Simulation summary

As measured, CdRbF3 (Pm-3m) has a bulk modulus of 61.4 GPa (adiabatic). At the SevenNet-0 (machine-learned potential) level, cubic CdRbF₃ [Pm3̄m, cubic] shows a bulk modulus of 54 GPa. According to PET-OMat-S (machine-learned potential), TiPd5 [F-43m] has a volume of 16.1 Å³/atom.